the Ti<sub>16</sub>Ru<sub>15</sub>Te(100) surface (space group Fm-3m, #225) was studied in DFT-r2SCAN, where its surface energy γ equals 2.47 J m-2.
Within DFT-PBEsol, Cu<sub>3</sub>S<sub>2</sub> (space group R-3m, #166) is found to have a heat of formation of -0.18 eV/atom.
Within DFT-r2SCAN, Y<sub>6</sub>Ge<sub>4</sub>SiTe (space group P2<sub>1</sub>/m, #11) is found to have a V/N of 24.3 A^3/atom.
Zn<sub>2</sub>GeO<sub>4</sub> (space group R-3, #148) was studied in r2SCAN+rVV10, averaged at 300 K, where its average effective mass of holes equals 5.61 mₑ.
Within r2SCAN+rVV10, the ordered BeTe<sub>0.75</sub>Se<sub>0.25</sub>(102) surface (space group I-42m, #121) is found to have a surface energy γ of 0.59 J m-2.
Within r2SCANh, FeTaO<sub>4</sub> (space group I4<sub>1</sub>md, #109) is found to have a theoretical E<sub>g</sub> (direct) of 3.19 eV, a crystal density of 7.55 g cm⁻³ and a decomposition energy ΔE<sub>d</sub> (compound minus competing phases) of 19 meV atom⁻¹.
RbZn<sub>4</sub>SbTe<sub>3</sub>O<sub>16</sub> (space group P2/m, #10) was studied in DFT-PBEsol, where its Wulff-shape surface energy Σγ_hkl A<sub>hkl</sub>/ΣA_hkl equals 0.39 J m-2, its area fraction of the dominant facet family in the Wulff shape equals 41 %, its degree of flatness of the equilibrium particle shape equals 1.41, its elongation of the equilibrium crystal shape equals 2.78 and its formation energy at a particle size of 5 nm equals -1.218 eV/atom.
the La<sub>12</sub>Cu<sub>11</sub>Sb<sub>16</sub>(112) surface (space group P-4, #81) was studied in DFT-r2SCAN, where its surface energy γ equals 0.94 J m-2.
Pt<sub>2</sub>Te (space group P-3m1, #164) was studied in r2SCAN+D4, where its theoretical energy gap equals 0.00 eV.
Within HSE06 with spin-orbit coupling where it matters, at 300 K, Tl3In3SiS8 (space group Cc) (carriers: holes) is found to have a HSE06 hole DOS mass of 1.26 mₑ.
Within DFT-r2SCAN, the Ni<sub>6</sub>Pb<sub>3</sub>As<sub>5</sub>(0001) surface (space group P-3m1, #164) (without spin polarization) is found to have a WF of 4.21 eV.
The (10-10) surface of Mn2CoAs3 (space group P63/mmc) was studied in DFT-r2SCAN, where its WF equals 4.98 eV.
CsSc<sub>3</sub>ZrS<sub>6</sub> (space group P2<sub>1</sub>/m, #11) was studied in DFT-r2SCAN, where its heat of formation equals -2.05 eV/atom.
Within r2SCAN+U, Pb<sub>5</sub>V<sub>3</sub>O<sub>12</sub>F (space group P-1, #2) (without spin polarization) is found to have a theoretical E<sub>g</sub> (direct) of 3.32 eV.
AgSbO<sub>3</sub> (space group Fd-3m, #227) was studied in DFT-r2SCAN, where its heat of formation equals -1.15 eV/atom.
Within r2SCAN+rVV10, ordered Mg<sub>0.75</sub>Zn<sub>0.25</sub>Se (space group I-42m, #121) is found to have a theoretical E<sub>g</sub> (direct) of 2.91 eV.
TcSnBi14As8S12 (space group P3m1) was studied in r2SCAN+rVV10, where its bulk modulus B<sub>0</sub> equals 40 GPa.
Within DFT-r2SCAN, Ta2W2Co2PbSn (space group Pmma) is found to have a crystal density of 13.00 g cm⁻³, a decomposition energy ΔE<sub>d</sub> (compound minus competing phases) of 131 meV atom⁻¹, an atomisation energy per atom of 5.94 eV/atom and a DOS at the Fermi level of 0.37 per eV per atom.
Within RPBE, the (101) surface of Hf6Cd4Tl2N3 (space group C2/m) (slab: large) is found to have an O adsorption energy (RPBE) of -1.92 eV.
TaMnB (space group Pnma, #62) was studied in DFT-r2SCAN, where its magnetic moment equals 0.00 Bohr magnetons per atom.
Within r2SCAN+rVV10, BaLu<sub>2</sub>Hf<sub>4</sub>S<sub>12</sub> (space group C2/m, #12) is found to have a V/N of 25.1 A^3/atom.
ordered Ba<sub>0.25</sub>Ca<sub>0.75</sub>Mg<sub>2</sub>N<sub>2</sub> (space group C2/m, #12) was studied in DFT-r2SCAN, where its heat of formation equals -0.88 eV/atom.
Within r2SCAN+U, NiMoO(PO4)2 (space group Pnma) is found to have a modulus of rigidity (G) of 32 GPa and an elastic modulus (E) of 77 GPa.
Sc4SeS4 (space group P-1) was studied in DFT-r2SCAN, where its V/N equals 19.9 A^3/atom.
Within r2SCAN+rVV10, Rh<sub>5</sub>Bi<sub>8</sub> (space group P-1, #2) is found to have a bulk modulus B<sub>0</sub> of 73 GPa.
Within r2SCAN+rVV10, GdAg<sub>7</sub>ZnSn<sub>3</sub>Te<sub>4</sub>Se<sub>8</sub> (space group P1, #1) (remark: the magnetic order is undecided) is found to have a highest magnetic moment on any atom of 6.98 μB, a magnetization of 0.12 T and an energy gain of the FM state over the most stable alternative spin configuration of 0.0 meV per magnetic atom.
ZnGa2Se2S2 (space group P-42m) was studied in r2SCAN+rVV10, where its modulus of rigidity (G) equals 30 GPa and its elastic modulus (E) equals 77 GPa.
Within DFT-r2SCAN, Sc<sub>3</sub>ThZrCN<sub>4</sub> (space group C2/m, #12) is found to have a modulus of rigidity (G) of 113 GPa and an elastic modulus (E) of 279 GPa.
the HgZn<sub>2</sub>Si<sub>3</sub>As<sub>6</sub>(30-2) surface (space group C2, #5) was studied in DFT-r2SCAN, where its IP equals 5.25 eV.
Within r2SCAN+rVV10, Tl<sub>7</sub>MoP<sub>8</sub>O<sub>16</sub>F<sub>16</sub> (space group C2/m, #12) is found to have a heat of formation of -2.22 eV/atom.
An As-for-Se substitution in LiNdSe<sub>2</sub> (space group R-3m, #166) was studied in r2SCAN+rVV10, against HSE06's band edges (remark: 4f levels left out), where its dopant acceptor level above the VBM equals 0.76 eV and its ionisation energy of the defect's deepest level with respect to the closer band edge equals 0.76 eV.
Within DFT-r2SCAN, Ti<sub>7</sub>In<sub>2</sub>B<sub>12</sub> (space group P-6m2, #187) is found to have a crystal density of 5.36 g cm⁻³, a decomposition energy ΔE<sub>d</sub> (compound minus competing phases) of 27 meV atom⁻¹, an atomisation energy per atom of 6.30 eV/atom and a DOS at the Fermi level of 0.26 per eV per atom.